DFT results

## wurtzite aluminium nitride in P6_3mc, hexagonal, Y-Zn pair (Y_Al–Zn_Al), charge +1, spin 1, about C1 symmetry, nucleus: Al with 4 N at 1.87 to 1.91 Å, 4.34 Å from the atom with the most spin
DD-PBE0 on HSE06 geometries results
remark: the isotropic part lacks core polarization
isotropic ²⁷Al hyperfine coupling a: -12.2 MHz
axial ²⁷Al hyperfine coupling b (A∥ = a + 2b): 0.58 MHz

## alpha-Al2O3 in R-3c, Cl on O's site next to Ge on Al's site, charge -1, spin 1/2, about C1 symmetry, nucleus: Al with 6 O at 1.87 to 2.06 Å, 2.82 Å from the atom with the most spin
r²SCAN on HSE06 geometries results
remark: the isotropic part lacks core polarization
isotropic ²⁷Al hyperfine coupling a: 47.6 MHz
axial ²⁷Al hyperfine coupling b (A∥ = a + 2b): 5.74 MHz